{"compound": "Hf₀.₅Zr₀.₅O₂ on SiO₂ (both amorphous)", "system": "O vacancy (charge 0; 5.6 Å into the amorphous Hf0.5Zr0.5O2 from the interface; nearest its centre are Zr at 2.0 Å, Zr at 2.1 Å and O at 2.3 Å) in a stack", "method": "PBEsol on HSE06 geometries", "remark": "atoms' shifts narrowly missed their lab check; one small model of the interface; includes a wider rearrangement of the stack", "initial-state Zr 3d binding-energy shift caused by the defect (one atom 2.0 Å from the defect's centre) [eV]": -0.56, "initial-state Zr 3d binding-energy shift caused by the defect (one atom 2.1 Å from the defect's centre) [eV]": -0.47, "initial-state O 1s binding-energy shift caused by the defect (one atom 2.3 Å from the defect's centre) [eV]": 0.16, "initial-state Zr 3d binding-energy shift caused by the defect (one atom 2.3 Å from the defect's centre) [eV]": -0.14, "initial-state O 1s binding-energy shift caused by the defect (one atom 2.6 Å from the defect's centre) [eV]": 0.03, "initial-state O 1s binding-energy shift caused by the defect (one atom 2.7 Å from the defect's centre, the lower in value of 2 sorts there) [eV]": -0.15}
{"compound": "bare Pt(111)", "system": "ordered monolayer of C6H6O (R-OH → RO* + ½ H2, R = phenyl), 3.75 molecules per nm², 1 per cell", "method": "optB88-vdW on rev-vdW-DF2 geometries", "remark": "this kind of calculation missed its lab check; such changes were mostly too negative; noisy by about 0.05 eV", "change in work function on coating [eV]": -1.95}